Computed values

crystal, space group, functional, result
SnMoN2, P-6m2, r2SCAN+rVV10, formation energy -0.33 eV/atom
CrAl3O6, R3, r2SCAN+U, net magnetic moment 0.00 μB/atom